DFT results

[PBEsol with the coupling to phonons] hexagonal dihafnium sulfide (Hf2S) in P63/mmc: Sommerfeld coefficient = 3.99 mJ/(mol K²)
[r²SCAN+rVV10] monoclinic La2SiBr2 in C2/m, species: O2: exothermicity of the O2 uptake reaction = 12.52 eV per molecule, gravimetric O2 uptake in the first step = 2.9 %
[GGA-PBEsol] ThB2 in P6/mmm: cell volume per atom = 13.2 Å³ per atom
[r²SCAN+rVV10, averaged at 300 K] tetragonal FeGa3As4 in P-4m2: direction-averaged hole mass = 1.12 m_e